Calculated properties

compound & case & method & remark & isotropic ¹⁷O hyperfine constant A_iso [MHz] & axial component of the ¹⁷O hyperfine tensor, (A∥ − A_iso)/2 [MHz] \\
\hline
zinc oxide & pair made of a substitutional Mg impurity at the Zn site and a substitutional Cu impurity at the Zn site, charge 0, spin 1/2, about C1 symmetry, nucleus: O with 1 Mg at 1.95 Å, 1 Cu at 1.97 Å and 2 Zn at 1.97 to 1.98 Å, 1.97 Å from the atom with the most spin & r2SCAN on HSE06 geometries & in a test radical the isotropic part was over 25% off the all-electron value & -13.7 & -9.32 \\